crystal, symmetry, theory, formation energy [eV per atom]
ordered Ga0.8Al0.2P0.4As0.6, "Imm2, orthorhombic", DFT (PBEsol), -0.37